Computed values

Within rVV10, WTiSe3Te [P3m1] is found to have a volume per atom of 23.2 Å³/atom. LiGe2H3O5 [P1] was studied in r2SCAN, where its a-axis lattice constant equals 2.994 Å, its c equals 7.414 Å, its theoretical density equals 2.826 g/cm³ and its average nearest-neighbor distance ⟨dNN⟩ equals 1.374 Å. Ba2CoAuN [P4/mmm] (at 3 GPa) was studied in HSE06, where its volume per atom equals 22.3 Å³/atom. Hf4Zr4SiGe3 [I4mm] was studied in r2SCAN, where its volume per atom equals 19.8 Å³/atom. Al3BP3As [Pmm2] was studied in PET-OMat-S (machine-learned potential), where its Debye temperature ΘD from the average sound velocity equals 539.7 K. Within r2SCAN, the Ti-Hf-Ga compound TiHf2Ga [P4/mmm] (at the lattice parameters of TiNb2Ga) (remark: doubtful) is found to have a mean Fermi speed of 2.378 10⁵ m/s. Within rMS-RPBEl, manganese cobalt telluride (MnCoTe) [F-43m] ([111] axis strained uniaxially by -3%) is found to have a total magnetic moment per atom of 1.33 μB per atom. Al3In3P5Sb [Cm] was studied in PBEsol, where its longitudinal wave velocity of the polycrystalline aggregate equals 5.347 km s⁻¹, its polycrystalline transverse sound velocity equals 2.914 km s⁻¹ and its Debye temperature ΘD from the average sound velocity equals 334.9 K. FeSr2O2F2 [I4/mmm] ([110] axis strained uniaxially by -2.4%) was studied in PBEsol (remark: doubtful: two programs disagree under PBEsol), where its uniaxial stress (tension positive) equals -3.247 GPa. Within PBEsol, Si4GePd3 [R3] is found to have a volume per atom of 14.9 Å³/atom. Within PBEsol, aluminum niobium oxide (AlNbO4) [Cmmm] is found to have a calculated smallest valence-to-conduction band gap at the same k-point of 1.423 eV. Within PBEsol, lanthanum rhodium copper carbide (La2RhCuC) [P4/mmm] (remark: without LO-TO splitting) is found to have a highest-frequency Γ mode without LO–TO splitting of 754 cm^-1. Within r2SCAN+D3(BJ)-ATM, lithium silver chloride (Li4AgCl5) [R-3m] is found to have an electron band mass of 0.77 m_0. La2AuSb [P4/mmm] was studied in HSE06, where its density of states within about 0.2 eV of the Fermi energy equals 0.694 states/eV per atom and its mean Fermi speed equals 4.015 10⁵ m/s. the Mg-Zr-Sn compound MgZr2Sn [I4/mmm] was studied in LDA, where its volume per atom equals 20.4 Å³/atom. Within HSE06, the Ti-Pt-Al compound TiPtAl [P6_3/mmc] ([11-20] axis strained uniaxially by +2.4%) is found to have a lowest Γ-point phonon frequency excluding acoustic modes (imaginary reported as negative) of 83.42 cm^-1. Within HSE06, tantalum molybdenum tungsten boride (Ta3Mo2WB6) [C2] is found to have a volume per atom of 10.7 Å³/atom. BeZnGe2As4 [I-4] (+4.5% shear strain between [100] and [001]) was studied in mBJ, where its calculated E_gap equals 0.93 eV. titanium zinc antimonide (TiZn2Sb) [P4/mmm] was studied in r2SCAN+SOC, where its volume per atom equals 17.1 Å³/atom. the Sc-Pt compound Sc3Pt2 [P-3m1] was studied in LDA, where its density of states within about 0.2 eV of the Fermi energy equals 0.558 states/eV per atom. Ge4AsP3 [I4mm] (under 3 GPa pressure) was studied in r2SCAN, where its lowest Γ-point phonon frequency excluding acoustic modes (imaginary reported as negative) equals 79.74 cm^-1. Within SG4, Na3SeO4H [P-43m] is found to have a Voigt-Reuss-Hill Poisson ratio ν_VRH of 0.313, a longitudinal wave velocity of the polycrystalline aggregate of 4.573 km s⁻¹, a polycrystalline transverse sound velocity of 2.385 km s⁻¹ and a Debye temperature ΘD from the average sound velocity of 325.3 K. Y3Ni2O6 [I4/mmm] was studied in r2SCAN, where its single-crystal elastic constant C33 equals 271.8 GPa, its single-crystal elastic constant C44 equals 18.01 GPa and its Voigt-Reuss-Hill Poisson ratio ν_VRH equals 0.344. Within PET-MAD-S 1.6 (machine-learned potential), Al3GaAs2Sb2 [P-4m2] (remark: without LO-TO splitting) is found to have a highest-frequency Γ mode without LO–TO splitting of 365 cm^-1.